Simulation summary

r²SCAN+rVV10 gives SrBa2S3 in Immm a stiffness matrix element C44 of 20.7 GPa, a stiffness matrix element C55 of 46.6 GPa and a stiffness matrix element C66 of 20.6 GPa.
DFT-r2SCAN predicts that Sn2Nb in P6222 has a mean Nb Bader volume of 17.5 Å³ and a mean Sn Bader volume of 22.3 Å³.